First-principles data

Q: What does r²SCAN give for the Fe-Co-Ga compound Fe14CoGa [Cmmm]?
A: The maximum local magnetic moment is 2.83 μ_B, the volume magnetization μ_0M is 2.38 T, the absolute spin polarisation at the Fermi level is 35 % and the energy gain of the FM state over the most stable alternative spin configuration is 99 meV per magnetic atom.

Q: What does r²SCAN give for orthorhombic barium vanadium trisulfide [Cmc21]?
A: The D_calc is 4.05 g/cm^3, the E_hull (compound itself excluded from the hull) is 15 meV/atom and the energy of cohesion is 4.77 eV atom⁻¹.
As measured, BaVS3 (hexagonal, P63/mmc) has a density of 4.28 g/cm³ (X-ray diffraction).

Task: estimate the HSE06 result for In5As3S3 [Pmm2].
Answer: calculated smallest direct band-gap energy E_g,dir 0.97 eV

Task: estimate the Boltzmann equation in r2SCAN+rVV10 result for SrIn2As2 [P63/mmc] (remark: without scattering by electrons).
Answer: ratio of largest to smallest principal lattice thermal conductivity at 300 K from the phonon Boltzmann equation at the r²SCAN level 1.36, smallest principal value of the lattice thermal conductivity tensor at 300 K from the Boltzmann transport equation with r²SCAN 4.38 W/m-K and directionally averaged lattice thermal conductivity κ_L at 300 K from the r2SCAN phonon BTE 5.43 W/m-K